1. film of hexagonal RhTe(101̄1) on triclinic Mg₂V₂O₇(001): r²SCAN+rVV10 shortest film–substrate distance 2.12 Å, interface dipole (ID) 0.09 eV
2. film of cubic Rh(100) on tetragonal TlAlF₄(001): r²SCAN+rVV10 shortest film–substrate distance 2.85 Å, interface dipole (ID) 1.08 eV
3. film of tetragonal ZrSiSe(001) on tetragonal Sr₄As₂O(001): r²SCAN+rVV10 shortest film–substrate distance 3.13 Å, interface dipole (ID) 1.46 eV
4. film of cubic NiSi₂(110) on cubic GaSb(110): r²SCAN+rVV10 shortest film–substrate distance 2.45 Å, interface dipole (ID) 0.27 eV
5. Im-3m Fe(100) on I4/mmm Ba3In2O6(001): r²SCAN+rVV10 shortest film–substrate distance 1.90 Å, interface dipole (ID) 1.19 eV
6. film of tetragonal In(001) on HfO₂(100) [Pca2₁]: r²SCAN+rVV10 shortest film–substrate distance 2.41 Å, interface dipole (ID) -0.35 eV
7. film of cubic LaMg₂(111) on hexagonal BaNiO₃(101̄0): r²SCAN+rVV10 shortest film–substrate distance 2.02 Å, interface dipole (ID) 0.44 eV
8. film of hexagonal MgB₂(101̄0) on monoclinic CuNbO₃(110): r²SCAN+rVV10 shortest film–substrate distance 1.35 Å, interface dipole (ID) -1.00 eV